First-principles data

1. La₂Pd₄InSi₃ (#115), neutral hydrogen at an interstitial site (Hᵢ), calculated in a cell of 30 atoms: DFT-r2SCAN mean density of states in a window of roughly ±0.4 eV centred on EF 0.498 states/eV per atom
2. RbCoCl₃ (#194), bismuth incorporated on the cobalt sublattice (Bi_Co), on 1 of 6 sublattice sites: DFT-HSE06 mean density of states in a window of roughly ±0.4 eV centred on EF 0.089 states/eV per atom, electron spin polarization in an energy window around EF -100 %, total magnetic moment per cell 14 μ_B, largest atomic spin magnetic moment 2.634 μ_B
3. SrAu₂Sn₂ (#11), (010) surface, 4.6 Å thick film: DFT-HSE06 calculated energy gap 0.00 eV
4. YSc₇N₈ (#123), carbon incorporated on the nitrogen sublattice (C_N) (site 3 of 5), with 6.25% carbon: r2SCAN+D3(BJ)-ATM (remark: doubtful) total magnetic moment per cell 0.130 μ_B, largest atomic spin magnetic moment 0.056 μ_B
5. Sr₃Ga₂As₄ (#15), yttrium incorporated on the strontium sublattice (Y_Sr) (6-fold site), on 1 of 12 sublattice sites: DFT-HSE06 calculated maximum bandgap in the neighbourhood of the Fermi energy 1.187 eV, calculated ε(lowest unoccupied) − ε(highest occupied) 0.000 eV
6. Cs₂LuAgCl₆ (#225), neutral cesium vacancy (V_Cs), relative to the pure elements, supercell of 40 atoms: DFT-r2SCAN formation energy 5.38 eV
7. Sc₃PdNi₂ (#123), cobalt incorporated on the nickel sublattice (Co_Ni), on 1 of 8 sublattice sites: DFT-PBEsol substitution energy 0.27 eV
8. W₂C, slab model of the (112̄0) surface, roughly 10 Å in thickness, outermost W sites occupied by V: DFT-PBEsol net magnetic moment μ 0.15 μB per atom
9. NbRh (#123), (101) surface, 9.1 Å thick film: HSE12s+SOC work function 4.55 eV
10. Hf₂TaSe₃Te₃ (#8), freestanding sheet, 2-layer slab: rVV10 cleavage energy 0.42 J/m^2
11. Mn3GeSn2 (P6/mmm), Sb substituting for Sn, 1 in 12: DFT-r2SCAN substitution energy 0.03 eV
12. MgTaGe, slab model of the (001) surface, film thickness ~14 Å, plane indexed on the ordered lattice, In replacing the outermost Mg atoms: DFT-HSE06 calculated energy gap 0.00 eV
13. Zr₅FePt₂ (#55), (100) surface, 10.7 Å thick film: DFT-r2SCAN avg. NN distance rNN 2.524 angstrom, slab thickness between the outermost nuclei 9.567 angstrom, shortest interatomic distance 2.234 angstrom
14. Mg₂AuAg (#225), (110) surface, 9.2 Å thick film: HSEsol (remark: doubtful: it includes the strain energy of another functional's geometry) surface energy σ 1.02 J/m^2
15. SiSe₂ (#115), freestanding sheet, 3-layer slab: rVV10 hole effective mass (harmonic mean over directions) 0.531 mₑ
16. tetragonal NiCr₂O₄, iron incorporated on the nickel sublattice (Fe_Ni), on 1 of 4 sublattice sites: DFT-PBEsol lattice parameter along the a axis 5.851 angstrom, unit-cell parameter c 8.215 angstrom, avg. dopant–NN distance (4 neighbors) 1.943 angstrom, per-atom volume change ΔV/V0 1.602 %